HSE06-D3(BJ)//r²SCAN+rVV10 predicts that the reaction Zn (adatom) + In (top layer) → Zn (top layer) + In (adatom) (incorporation of an adatom) on clean InAs(110) surface (1.57 nm² cell) (remark: not checked against measurements) has an incorporation energy (negative if favorable) of -0.52 eV.

RPBE//r²SCAN+rVV10 gives the reaction Ga (adatom) + In (top layer) → Ga (top layer) + In (adatom) (incorporation of an adatom) on clean InAs(110) surface (1.57 nm² cell) (remark: not checked against measurements) an incorporation energy (negative if favorable) of -0.49 eV.

rev-vdW-DF2//r²SCAN+rVV10 predicts that the reaction Bi (adatom) + Sb (top layer) → Bi (top layer) + Sb (adatom) (incorporation of an adatom) on clean GaSb(110) surface (1.58 nm² cell) (remark: not checked against measurements) has an incorporation energy (negative if favorable) of 0.19 eV.